Mg2HgZnS4 (I-42m); r2SCAN meta-GGA; square root of the c-axis mean-square displacement (MSD) of S at 298 K: 0.105 Å; √⟨u_⊥c²⟩ of S at 298 K: 0.106 Å
GeSe₃Si (C2/m); r2SCAN+rVV10; square root of the a-axis mean-square displacement of Se at 298 K: 0.122 Å; root mean square displacement (RMSD) of Se along the crystallographic b axis at 298 K: 0.112 Å; square root of the c-axis mean-square displacement (MSD) of Se at 298 K: 0.140 Å
GeO₈SrV₂ (C2/c); r2SCAN meta-GGA; square root of the a-axis mean-square displacement of Sr at 298 K: 0.091 Å; root mean square displacement (RMSD) of Sr along the crystallographic b axis at 298 K: 0.096 Å; square root of the c-axis mean-square displacement (MSD) of Sr at 298 K: 0.114 Å; square root of the a-axis mean-square displacement of Ge at 298 K: 0.074 Å; root mean square displacement (RMSD) of Ge along the crystallographic b axis at 298 K: 0.063 Å; square root of the c-axis mean-square displacement (MSD) of Ge at 298 K: 0.073 Å
Ag2MgSnTe4 (I-4); r2SCAN+rVV10; square root of the c-axis mean-square displacement (MSD) of Ag at 298 K: 0.190 Å; √⟨u_⊥c²⟩ of Ag at 298 K: 0.194 Å; square root of the c-axis mean-square displacement (MSD) of Mg at 298 K: 0.151 Å; √⟨u_⊥c²⟩ of Mg at 298 K: 0.159 Å; square root of the c-axis mean-square displacement (MSD) of Sn at 298 K: 0.127 Å; √⟨u_⊥c²⟩ of Sn at 298 K: 0.130 Å
AlCoGaO₄ (P4₁22); r2SCAN+U; square root of the c-axis mean-square displacement (MSD) of O at 298 K: 0.065 Å; √⟨u_⊥c²⟩ of O at 298 K: 0.065 Å
RbCrV2O7 (P2/c); r2SCAN+U; square root of the a-axis mean-square displacement of V at 298 K: 0.077 Å; root mean square displacement (RMSD) of V along the crystallographic b axis at 298 K: 0.069 Å; square root of the c-axis mean-square displacement (MSD) of V at 298 K: 0.066 Å; square root of the a-axis mean-square displacement of O at 298 K: 0.095 Å; root mean square displacement (RMSD) of O along the crystallographic b axis at 298 K: 0.083 Å; square root of the c-axis mean-square displacement (MSD) of O at 298 K: 0.086 Å
O₆Si₂Sn (C2/c); r2SCAN meta-GGA; square root of the a-axis mean-square displacement of Sn at 298 K: 0.059 Å; root mean square displacement (RMSD) of Sn along the crystallographic b axis at 298 K: 0.061 Å; square root of the c-axis mean-square displacement (MSD) of Sn at 298 K: 0.062 Å; square root of the a-axis mean-square displacement of Si at 298 K: 0.063 Å; root mean square displacement (RMSD) of Si along the crystallographic b axis at 298 K: 0.070 Å; square root of the c-axis mean-square displacement (MSD) of Si at 298 K: 0.061 Å
AgLaMgTe₃ (P2₁/m); r2SCAN+rVV10; square root of the a-axis mean-square displacement of Ag at 298 K: 0.156 Å; root mean square displacement (RMSD) of Ag along the crystallographic b axis at 298 K: 0.128 Å; square root of the c-axis mean-square displacement (MSD) of Ag at 298 K: 0.120 Å; square root of the a-axis mean-square displacement of La at 298 K: 0.111 Å; root mean square displacement (RMSD) of La along the crystallographic b axis at 298 K: 0.089 Å; square root of the c-axis mean-square displacement (MSD) of La at 298 K: 0.103 Å
Ca₂GaMnO₅ (Pnma); r2SCAN+U; square root of the a-axis mean-square displacement of Ga at 298 K: 0.072 Å; root mean square displacement (RMSD) of Ga along the crystallographic b axis at 298 K: 0.068 Å; square root of the c-axis mean-square displacement (MSD) of Ga at 298 K: 0.075 Å; square root of the a-axis mean-square displacement of O at 298 K: 0.093 Å; root mean square displacement (RMSD) of O along the crystallographic b axis at 298 K: 0.092 Å; square root of the c-axis mean-square displacement (MSD) of O at 298 K: 0.087 Å
BeCN₂ (I4̄m2); r2SCAN meta-GGA; square root of the c-axis mean-square displacement (MSD) of Be at 298 K: 0.077 Å; √⟨u_⊥c²⟩ of Be at 298 K: 0.090 Å; square root of the c-axis mean-square displacement (MSD) of C at 298 K: 0.071 Å; √⟨u_⊥c²⟩ of C at 298 K: 0.080 Å; square root of the c-axis mean-square displacement (MSD) of N at 298 K: 0.071 Å; √⟨u_⊥c²⟩ of N at 298 K: 0.091 Å
Ag₂Ba₂NpS₅ (C2/m); r2SCAN+rVV10; square root of the a-axis mean-square displacement of Ag at 298 K: 0.124 Å; root mean square displacement (RMSD) of Ag along the crystallographic b axis at 298 K: 0.130 Å; square root of the c-axis mean-square displacement (MSD) of Ag at 298 K: 0.119 Å; square root of the a-axis mean-square displacement of Ba at 298 K: 0.105 Å; root mean square displacement (RMSD) of Ba along the crystallographic b axis at 298 K: 0.093 Å; square root of the c-axis mean-square displacement (MSD) of Ba at 298 K: 0.123 Å
Cr₃FeMn₂O₈ (R3̄m); r2SCAN+U; square root of the c-axis mean-square displacement (MSD) of O at 298 K: 0.071 Å; √⟨u_⊥c²⟩ of O at 298 K: 0.070 Å